{"compound": "SnGe", "space_group": "R-3m", "method": "r2SCAN", "calculated band gap [eV]": 0.00}
{"compound": "AlSiAsO₅", "space_group": "P1̄", "method": "r2SCAN", "formation energy [eV/atom]": -2.51}